Computed values

Q: What does hybrid DFT (HSE06) give for the complex formed by a substitutional Au dopant and a substitutional Ga dopant in diamond cubic Si (charge -1, spin 1/2, about Cs symmetry, nucleus: Si with 4 Si at 2.32 to 2.36 Å, 4.69 Å from the atom with the most spin, mean of 2 alike) (remark: the isotropic part lacks core polarization)?
A: The smallest-magnitude principal value of the ²⁹Si hyperfine tensor is -11.4 MHz, the median-magnitude eigenvalue of A(²⁹Si) is -11.4 MHz and the ²⁹Si principal hyperfine coupling constant of largest magnitude is -18.9 MHz.

Task: estimate the hybrid DFT (HSE06) result for B on C's site next to Mg on Si's site in 4H-SiC (P63mc) (4H polytype, charge -2, spin 1/2, on the quasi-cubic site of C and the quasi-cubic site of Si, about C3v symmetry, nucleus: Si with 1 B at 1.89 Å and 3 C at 1.89 to 1.92 Å, 1.89 Å from the atom with the most spin, mean of 3 alike) (remark: the isotropic part lacks core polarization).
Answer: smallest-magnitude principal value of the ²⁹Si hyperfine tensor 26.6 MHz, median-magnitude eigenvalue of A(²⁹Si) 28.9 MHz and ²⁹Si principal hyperfine coupling constant of largest magnitude 32.2 MHz